First-principles data

trigonal Mo3Se2Te6Ti (space group No. 156) was studied in HSE06 (remark: doubtful: it includes the strain energy of another functional's geometry), where its ΔHf equals -0.52 eV/atom.
hexagonal YRu2Hg3 intermetallic (space group No. 191) was studied in HSE06, where its density of electronic states g(E) within roughly 0.2 eV on either side of the Fermi level equals 0.496 states/eV per atom, its spin polarization around the Fermi energy equals -22.32 % and its maximum local spin moment equals 1.692 Bohr magnetons.
tetragonal Zr4Pd5In intermetallic (space group No. 123) (uniaxial strain ε = -1% along [110]) was studied in r2SCAN, where its density of electronic states g(E) within roughly 0.2 eV on either side of the Fermi level equals 0.914 states/eV per atom, its E_strain equals 0.542 meV per atom and its uniaxial tensile stress (negative in compression) equals -0.850 GPa.
triclinic C6H16O14 (space group No. 2) (4 GPa) was studied in HSE06+D3, where its computed bandgap energy equals 7.14 eV.